Simulation summary

DFT-HSE06 gives the calcium boride CaB₆ (space group Pm3̄m) a formation enthalpy of -0.43 eV per atom. Experimentally, it has a formation enthalpy of -28.6 kcal/mol (298 K).